{"formula": "Hf4SbAs2P", "sg": "P-6m2, No. 187", "case": "Bi_Sb, 1 out of 4", "xc": "DFT-r2SCAN", "substitution energy [eV]": 0.83}
{"formula": "MoMnFeGa", "sg": "F-43m", "case": "Ge substituting for Ga, 1 in 8", "xc": "DFT-PBEsol", "substitution energy [eV]": 0.08}
{"formula": "Zn4S3Se", "sg": "Cm, No. 8", "case": "I_S (site 1 of 6), 1 out of 12", "xc": "DFT-HSE06", "remark": "doubtful: it includes the strain energy of another functional's geometry", "substitution energy [eV]": 2.82}
{"formula": "Zn2BiSbO6", "sg": "R-3, No. 148", "case": "N_O, 1 out of 18", "xc": "DFT-PBEsol", "substitution energy [eV]": 4.25}
{"formula": "BaAg2Sn2 intermetallic", "sg": "I4/mmm, No. 139", "case": "Rb_Ba, 1 out of 5", "xc": "r2SCAN+SOC", "remark": "doubtful: it includes the strain energy of another functional's geometry", "substitution energy [eV]": 1.90}
{"formula": "chalcopyrite CuBS2", "case": "In_Cu, 1 out of 10", "xc": "r2SCAN+D3(BJ)", "substitution energy [eV]": 3.48}
{"formula": "barium lead hafnium oxide (BaPbHf2O6)", "sg": "Amm2, No. 38", "case": "Nb_Hf, 1 out of 6", "xc": "DFT-r2SCAN", "remark": "doubtful", "substitution energy [eV]": 3.41}
{"formula": "Ag2HgSnS3Se", "sg": "Cm, No. 8", "case": "Cl_S (site 1 of 2), 1 out of 12", "xc": "SevenNet-0 (machine-learned potential)", "substitution energy [eV]": -0.86}
{"formula": "La2Rh2In intermetallic", "sg": "P4/mbm, No. 127", "case": "Ce_La, 1 out of 12", "xc": "DFT-PBEsol", "substitution energy [eV]": -0.14}
{"formula": "calcium iridium oxide (Ca2Ir3O8)", "sg": "R-3m, No. 166", "case": "Ag_Ca, 1 out of 4", "xc": "MACE-MPA-0 (machine-learned potential)", "substitution energy [eV]": 6.06}
{"formula": "Ca2Pt3PdZn4 intermetallic", "sg": "C222, No. 21", "case": "Cu_Zn (site 2 of 3), 1 out of 12", "xc": "PET-OMAD-S (machine-learned potential)", "substitution energy [eV]": 0.67}
{"formula": "SrLa3Al8 intermetallic", "sg": "P3m1, No. 156", "case": "Ga_Al (site 1 of 4), 1 out of 24", "xc": "PET-OMAD-S (machine-learned potential)", "substitution energy [eV]": -0.22}